Calculated properties

Within r²SCAN+rVV10 shifted to the HSE06 gap, SnNbI6 (space group C2/m) is found to have a refractive index for 589 nm light polarised at an angle of 23° to the a-axis of 2.37, a refractive index (589 nm, 31° from c) of 2.51 and a refractive index at 589 nm in a direction 11° from the b axis of 2.61.